DFT results

Task: estimate the r2SCAN result for rhombohedral Ag6F3K in R-3m.
Answer: magnetization M 0.00 Bohr magnetons per atom

Task: estimate the r2SCAN+rVV10 result for orthorhombic BaBiSnTe5Tl in Cmc2_1.
Answer: magnetization M 0.00 Bohr magnetons per atom

Q: What does r2SCAN give for cubic Ba2K2Pt3 in I2_13?
A: The magnetization M is 0.00 Bohr magnetons per atom.

Q: What does r2SCAN+U give for Fe3TiO6 in P1?
A: The magnetization M is 0.50 Bohr magnetons per atom.